First-principles data

NaAgGa2O4 (P-3m1, #164) / HSE06 hybrid DFT / theoretical direct gap E_g^dir 4.08 eV / bandgap calculated with spin–orbit coupling (SOC) 2.80 eV / ρ_calc 6.23 g/cc / energy relative to the most stable decomposition products 25 meV per atom